Simulation summary

DFT (r2SCAN) predicts that Cu$_{4}$WO$_{5}$ (#28) has a volume of 13 Å³/atom. r2SCAN+rVV10 gives BiSc$_{2}$O$_{5}$ (#14) an energy of formation of -2.9 eV/atom. DFT (r2SCAN) gives Cs$_{10}$Ge$_{4}$MoS$_{16}$ (#8) an energy of formation of -1.1 eV/atom. DFT (r2SCAN) predicts that Zn$_{2}$Sc$_{2}$O$_{5}$ (#58) has a density of 4.87 g/cm³, an energy above competing phases of 65 meV/atom and a cohesive energy of 5.61 eV/atom. hybrid DFT (HSE06) gives BiB$_{3}$O$_{6}$ (bismuth triborate) (#5) (temperature: 300) a lattice thermal conductivity in its best direction at 300 K by the Boltzmann equation in HSE06 of 6.60 W/(m K), a mean lattice thermal conductivity with one isotope of each element at 300 K by the Boltzmann equation in HSE06 of 3.80 W/(m K), a share of the heat-carrying phonons' scattering that is by four-phonon collisions at 300 K by the Boltzmann equation in HSE06 of 29.0 %, a free path beyond which half of the heat is carried at 300 K by the Boltzmann equation in HSE06 of 9.6 nm, a lattice thermal conductivity along a at 300 K by the Boltzmann equation in HSE06 of 6.35 W/(m K) and a lattice thermal conductivity along b at 300 K by the Boltzmann equation in HSE06 of 3.23 W/(m K). DFT (PBEsol) predicts that beta-nickel monoaluminide has a computed band gap of 0.0 eV. Experimentally, it has a band gap of 0 eV (CsCl structure, metallic, no gap). r2SCAN+rVV10 predicts that Ni$_{2}$ZnAs$_{2}$ (#160) has a density of 7.51 g/cm³, an energy above competing phases of 104 meV/atom, a cohesive energy of 3.71 eV/atom and a states at Fermi level of 0.53 per eV per atom. r2SCAN+rVV10 gives PoTeSe(011) (#11) (remark: perhaps lowered by a distortion) a surface energy of 0.2 J/m2. DFT (r2SCAN) predicts that Sr$_{3}$AuPO$_{2}$ (#147) has a volume of 21 Å³/atom. r2SCAN+rVV10 predicts that Sc$_{2}$HfS$_{5}$ (#12) has an energy of formation of -2.0 eV/atom. DFT (r2SCAN) predicts that Ni2Pt3 (Immm) has a largest atomic moment of 0.99 μB, a magnetisation of 0.50 T, a size of the spin polarisation at Fermi level of 58 % and a lead of parallel spins over the best other order of 24 meV per magnetic atom. r2SCAN+rVV10 predicts that LiHgIn$_{3}$Bi$_{4}$ (#215) has a density of 7.48 g/cm³, an energy above competing phases of 38 meV/atom, a cohesive energy of 2.36 eV/atom and a states at Fermi level of 0.06 per eV per atom. DFT (r2SCAN) gives YIn$_{2}$N$_{3}$ (#160) a net moment of 0.0 μB/atom. r2SCAN+U gives CuMn$_{3}$F$_{8}$ (#12) a computed band gap of 0.8 eV. a test of r2SCAN+U's magnetic order (no splitting calculated) predicts that paramontroseite vanadium dioxide has a mean altermagnetic splitting in HSE06 of 0.000 eV. r2SCAN+DMFT at 600 K gives LaMoO$_{3}$ (#62) (double counting: following, kelvin: 600) a magnetic ions' share of the states at the poorer edge of the gap by DMFT, taken as 0 if there is no gap or a wide band sets it of 78 %.